Task: estimate the a mean-field microkinetic model on rev-vdW-DF2 (worse than guessing on published processes) result for NbSi2-on-NbSi2(10-12) thermal ALD (Si termination, Nb(N(CH3)2)5 first, SiH3Cl second) (doses: 10 Pa for 2 s then 100 Pa for 10 s, with 5 s purges) (remark: this model missed its lab check; growth from the precursor alone may be false; the model has no sink for the precursor's carbon, so any that stays limits growth; saturation is unsure, as dense layers rebuild the surface; no growth of NbSi2, with solid SiC favoured; that may be false, as this functional puts deposition too far uphill).
Answer: net per-cycle Nb growth at 200 °C 0.00 atoms/nm² and net per-cycle Si growth at 200 °C 0.00 atoms/nm²